## electron-attachment-induced CO loss from gas-phase RhH(CO) giving RhH⁻
B2GP-PLYP-D3(BJ)//ωB97X-D3(BJ) results
remark: not checked against measurements; spin-contaminated
thermochemical threshold at 0 K: 1.69 eV

## gaseous La(iPr-fmd)2, name: bis(N,N'-diisopropylformamidinato)lanthanum
ωB97M-V//ωB97X-D3(BJ) results
energy of the relaxed cation relative to the cation at the neutral geometry: -0.23 eV

## unimolecular decomposition HfClBr⁻ → Cl + HfBr⁻ in vacuum
ωB97M-V//ωB97X-D3(BJ) results
remark: not checked against measurements
fragmentation energy at 0 K: 6.05 eV

## a-SiO2 (4.1 OH/nm²), tetrakis(dimethylamido)hafnium adsorbed on a full inhibitor layer of butanoic acid (bound by nPrCOOH + OH* → C4H7O2* + H2O; 3.4 per nm²), 1.45 nm² cell
transition-state theory on HSE06-D3(BJ)//r2SCAN+rVV10 results
remark: not checked against measurements; one patch of a glass that a learned potential made; the slab has a lower form; with estimated vibrations
Arrhenius activation energy Ea,des for desorption of the intact molecule, T = 250 °C: 0.72 eV
log10 of the first-order rate constant for molecular desorption in s⁻¹ at 150 °C: 10.4
log10 of the first-order rate constant for molecular desorption in s⁻¹ at 250 °C: 12.1

## SiCl adsorbed on Ni(111), 0.85 nm² cell
r2SCAN+rVV10//rev-vdW-DF2 results
remark: not checked against measurements
coverage-dependent average formation energy per adsorbate, θ = 1.2 nm⁻², relative to SiH4, HCl and H2 in the gas phase: -2.20 eV
coverage-dependent average formation energy per adsorbate, θ = 3.5 nm⁻², relative to SiH4, HCl and H2 in the gas phase: -2.27 eV
coverage-dependent average formation energy per adsorbate, θ = 4.7 nm⁻², relative to SiH4, HCl and H2 in the gas phase: -2.28 eV
coverage-dependent average formation energy per adsorbate, θ = 5.9 nm⁻², relative to SiH4, HCl and H2 in the gas phase: -2.27 eV
coverage-dependent average formation energy per adsorbate, θ = 7.1 nm⁻², relative to SiH4, HCl and H2 in the gas phase: -2.26 eV
coverage-dependent average formation energy per adsorbate, θ = 8.3 nm⁻², relative to SiH4, HCl and H2 in the gas phase: -2.24 eV

## a-Si3N4 surface model with 4.3 NH2 sites and 4.3 NH sites per nm², etch step (*N)2(*NH)Si(NH2) + HF(g) + HF(g) → (*N)(*NH)SiF(NH2) + *NH + HF(g) (HF breaking the Si-N back bond (to *N), with a second HF as the proton's relay), at the Si that starts bonded to N at 1.71, N at 1.71, N at 1.81 and N at 1.85 Å, whose 1.81 Å bond breaks, 1.16 nm² cell
HSE06-D3(BJ)//r2SCAN+rVV10 results
remark: one patch of a glass that a learned potential made; one site of one small amorphous model; the surface is metastable, as it has a lower form
calculated initial thin-slab band gap including surface states: 4.34 eV
slab HOMO energy vs. vacuum before the reaction step: -5.17 eV
slab conduction band minimum (CBM) including surface states, relative to vacuum, before reaction: -0.83 eV

## Ca5Cu2Cd [I4/mcm, tetragonal], r2SCAN structure
LAK results
average Fermi velocity: 4.68 ×10⁵ m/s

## ZnInGaO4 [R3m, rhombohedral], Rh on the In site, in the growth that favours it most, with chemical potentials relative to the elements of -0.73 eV for Rh and -2.98 eV for In
r2SCAN with HSE06 band edges results
remark: the defect may not keep this charge in a larger cell; not checked against measurements
formation energy at the VBM for charge state +3: -0.83 eV

## the gas-phase reaction BiPh3 + NH3 → BiPh2(NH2) + C6H6
transition-state theory on PBE0-D3(BJ) results
remark: not checked against measurements; the barrier from the reactants' complex may be much higher
decadic logarithm of the rate per molecule (s⁻¹) at T = 200 °C with 100 Pa of the co-reactant: -13.9
decadic logarithm of the rate per molecule (s⁻¹) at T = 300 °C with 100 Pa of the co-reactant: -11.0
decadic logarithm of the rate per molecule (s⁻¹) at T = 400 °C with 100 Pa of the co-reactant: -8.9

## β-Ga2O3 [C2/m, monoclinic], Ga vacancy, on the Ga site with 4 O neighbours at a mean 1.84 Å, net spin 2 μB at charge -1 and 1 μB at charge -2, in a metastable form at charge -2
DD-r2SCAN results
remark: one charge is never the lowest (negative U); the host also self-traps holes; from an extrapolated curve; such barriers missed their lab check, and real ones can be far lower
classical barrier for hole capture at charge state -2 (configuration-coordinate diagram): 0.68 eV

## Si–Ge bond cleavage in Si(GeH3)(OH)2-GeH3 (a cluster model of SiGe) by H2F3⁻ in aqueous solution, 3 further explicit waters, etchant at 1 mol/L, associative path
ωB97M-V/SMD//B3LYP-D4 results
remark: this method missed its lab check
electronic energy of the pre-reaction complex with respect to the separated reactants: -54.1 kJ/mol
Eel(TS1) − Eel(separated reactants) for Si–F bond formation with H transfer: -17.4 kJ/mol
electronic energy of intermediate 1 (adduct) referenced to the infinitely separated reactants: -59.6 kJ/mol
second-step (2 H transfers) transition-state electronic energy relative to the reactants at infinite separation: -23.9 kJ/mol
ΔEel(separated reactants → adduct IM2): -41.0 kJ/mol
electronic energy of the silicon–germanium bond cleavage transition state (TS3) referenced to the infinitely separated reactants: -29.6 kJ/mol

## 2×1-reconstructed silicon (001) surface passivated with hydrogen, reaction GeH3SiH3(g) + H* → GeH3* + SiH4(g) (exchange with a surface group; the molecule's Ge atom gives one of its own H atoms to the leaving group, and takes the surface's) at a surface Ge atom next to Ge, 2.36 nm² cell
HSE06-D3(BJ)//r2SCAN+rVV10 results
remark: its k-points omit Γ, so the gap may be too wide
calculated band gap of the thin slab before the reaction step (surface states included): 2.42 eV
slab HOMO energy vs. vacuum before reaction: -5.62 eV
lowest unoccupied orbital energy of the unreacted slab on the vacuum scale: -3.20 eV
calculated thin-slab band gap including surface states after the reaction and removal of any gaseous product: 2.42 eV
vacuum-referenced highest occupied level of the reacted slab once any volatile product has desorbed: -5.61 eV
E_LUMO of the reacted slab vs. vacuum (any gas-phase product removed): -3.19 eV

## an O vacancy near the interface of amorphous SiO2 on amorphous InGaZnO4, 0.3 Å into the amorphous SiO2 from interface 1
r2SCAN results
remark: one site in one model; shallow levels aren't counted; a nearby site is lower; a lower state of another sort isn't counted
most stable charge state over the full EF range of the a-InGaZnO4 bandgap: 2 e

## alpha-MoSi2 [I4/mmm, tetragonal], Ge on the Si site
PBEsol results
remark: not checked against measurements
V_rel: 2.3 Å3
rate of change of formation energy with (001) in-plane biaxial tensile strain: -45 meV/%
dE_f/dε (uniaxial stress ∥ [100], tensile ε > 0): -17 meV/%

## wurtzite GaN [P63mc], Re on Ga's site
DD-RSH-CAM results
remark: a further charge may be stable
maximum stable charge state: 4 e
lowest charge state that is stable: 0.00 e

## wurtzite Al0.67Sc0.33N with Hf on 4.17% of the cation sites and C on 4.17% of the anion sites, stress-free, one quasi-random Al30Sc16Hf2C2N46 cell, single domain
LDA results
remark: the same calculation in r2SCAN+rVV10 missed its lab check
piezoelectric coefficient d33: 43.4 pm/V
piezoelectric coefficient d31: -14.8 pm/V
piezoelectric coefficient d15: -1.9 pm/V
piezoelectric strain coefficient d33,f of a laterally clamped film, along c: 19.11 pm/V

## IrIn3 [Pnma, orthorhombic], r2SCAN structure, axes c < a < b
LAK + Boltzmann transport with a constant mean free path results
remark: not checked against measurements
relative resistivity change in a transverse magnetic field (orbital effect, averaged over three axes, B times mean free path of 100 T nm): 3.1 %
relative resistivity change in a transverse magnetic field (orbital effect, averaged over three axes, B times mean free path of 1000 T nm): 74 %
longitudinal orbital MR ratio [ρ(B) − ρ(0)]/ρ(0) at Bℓ = 100 T nm, three-axis mean: 2.2 %
longitudinal orbital MR ratio [ρ(B) − ρ(0)]/ρ(0) at Bℓ = 1000 T nm, three-axis mean: 38 %

## Cu [Fm-3m, cubic], F at an interstitial site
r2SCAN + defect scattering theory results
remark: another form has nearly the same energy
dilute-limit defect resistivity per at.%: 4.21 μΩ cm per at.%

## CCCCC on the Co/Si-terminated (100) surface of CoSi
RPBE//rev-vdW-DF2 results
remark: the same calculation in rev-vdW-DF2 missed its lab check
formation energy with CH4(g) and H2(g) as reference states: 11.39 eV

## O3 adsorbed on aminated monoclinic HfO2 (001) with surface densities of 3.8 bridging NH2 and 3.8 bridging OH per nm², coverage 0.95 per nm², intact
r2SCAN+rVV10 results
remark: the surface is metastable, as it has a lower form; at best metastable, as a reacted form is lower in r2SCAN+rVV10; a bond of the surface opens
sum of the net atomic Bader charges over the adsorbate: -0.89 e
ΔE_vac on adsorption: 0.54 eV

## amorphous In-Ga-Zn-O (In:Ga:Zn = 2:1:1), O atom (bonded to 3 In and 1 Zn; 3.73 Å from the defect) at an O vacancy holding one H (charge -1; as H on metal; the missing O was bonded to 2 In and 1 Ga; nearest metals In at 1.9 Å, Ga at 2.1 Å, In at 2.3 Å, Zn at 2.7 Å and Zn at 3.2 Å)
r2SCAN results
remark: such values missed their lab check; a learned potential made the glass; it may ionize in a larger cell; metals trap two of the electrons, and in HSE06 such forms are almost never as stable as charge +1
C_Q (e²qQ/h) of ¹⁷O: -2.28 MHz
EFG tensor asymmetry: 0.74

## Al(N(CH3)2)I adsorbed on Al-terminated γ-TiAl(110)
RPBE//rev-vdW-DF2 results
remark: the same calculation in rev-vdW-DF2 missed its lab check
ΔE_form, energy zero set by solid Al and CH4, NH3, HI and H2 gases: -0.15 eV

## the reaction Al(CH3)2* + MoCl5* → Al(CH3)2Cl* + MoCl4* on Mo(111)
harmonic transition-state theory on RPBE//rev-vdW-DF2 results
remark: a lower minimum lies just before the saddle; no saddle was found on the path; further bonds break past the saddle
log₁₀(k1/s⁻¹), forward step, per site with θ = 1 for each adsorbed reactant, T = 200 °C: 10.9
log₁₀(k1/s⁻¹), forward step, per site with θ = 1 for each adsorbed reactant, T = 300 °C: 11.3
log₁₀(k1/s⁻¹), forward step, per site with θ = 1 for each adsorbed reactant, T = 400 °C: 11.5

## aqueous scission of the titanium–oxygen bond in Ti(OH)2F-OTi(OH)3 (a molecular model for TiO2) by HF in the presence of H3O⁺, 3 further explicit waters, etchant at 1 mol/L, its parts already together, a path on which the metal first binds the new group
ωB97M-V/C-PCM//B3LYP-D4 results
remark: this method missed its lab check; the metal has fewer neighbors than in many solids, so may react far more easily than its film; the metal may hold too few waters; ωB97M-V's barriers on metals are below measured ones; forms with a further bridge, which can be much lower, were left out
maximum Gibbs energy rise from the reactants or any minimum to a later transition state at 25 °C: 68.8 kJ/mol
log10(k_Eyring/s⁻¹) per bond at 25 °C with 1 mol/L pre-associated etchant: 0.7

## Ru(0001), with a quarter layer of O in hcp hollows (2×2), surface O atom (bonded to 3 Ru, and to Ta of the adsorbate; 0.1 Å above the adsorbate-free surface's top heavy atom) beside intact adsorbed TaCl5, coverage 0.99 per nm²
r2SCAN on r2SCAN+rVV10 geometries results
Bader charge on O in the ground state: -1.03 e
atoms-in-molecules (AIM) charge on O with the core vacancy present and its charge counted: -0.73 e

## tetragonal BaTiO3 [P4mm, tetragonal], As on the Ba site
HSE06 results
remark: the perfect host is probably unstable at 0 K; the carriers may be the host's own; a charge may not be stable; the host's gap is unsure
(3+/2+) level relative to the valence band maximum: 0.32 eV
(3+/2+) level's depth below the conduction band minimum: 3.05 eV

## dissociation of adsorbed COOH into adsorbed COH and O on Ir(211)
r2SCAN+rVV10//rev-vdW-DF2 results
remark: the same calculation in rev-vdW-DF2 missed its lab check
ETS − EIS, with the adsorbed reactant as initial state: 1.43 eV

## polar Pca2₁ phase of Hf0.5Zr0.5O2 with 6.25 cat.% La and compensating vacancies on 1.56% of O sites, (001) film at -3% biaxial strain, one quasi-random Hf15Zr15La2O63 cell, lowest unconstrained path found for polarization reversal in 32 formula units
r2SCAN results
remark: not checked against measurements; the path passes a structure below both polar states
polarisation switching barrier: 24.8 meV per formula unit

## amorphous In-Ga-Zn oxide (In:Ga:Zn = 4:1:1), O atom (bonded to 2 In and 1 Ga; 2.84 Å from the defect) at interstitial H (charge -1; as a hydroxyl; nearest metals In at 2.4 Å, Zn at 2.6 Å, In at 2.8 Å, In at 2.8 Å and In at 3.1 Å)
HSE06 on r2SCAN geometries results
remark: such values missed their lab check; a learned potential made the glass; metals trap two of the electrons, and in HSE06 such forms are almost never as stable as charge +1; includes a lasting rearrangement of the glass
C_Q (e²qQ/h) of ¹⁷O: 5.90 MHz

## gaseous BMe(NEtMe)⁻, singlet, anion of: (ethylmethylamido)(methyl)boron
ωB97X-D3(BJ) results
remark: more diffuse functions might bind the anion more; the ion is at best metastable
vibrational zero-point energy: 4.053 eV

## electron-impact ion-pair formation from gas-phase WF5Cl giving WF4Cl⁺ and F⁻
B2GP-PLYP-D3(BJ)//ωB97X-D3(BJ) results
remark: not checked against measurements
thermochemical threshold at 0 K: 10.12 eV

## a-SiBCN containing 8 at.% H (Si28B24N54C8H10 cell), reaction B-N + NH3 → B-NH2 + H-N of one molecule with one B-N bond, at one 1.58 Å bond picked as typical, with the attacked B bonded to 3 N, and the leaving N to 3 B and 1 Si at angles of 103°, 106° and 136° to the bond, before the molecule comes
r2SCAN+rVV10 results
remark: the glass is a bond-switching model
Bader effective charge of the B being attacked: 2.25 e
Bader charge of the leaving nitrogen: -2.25 e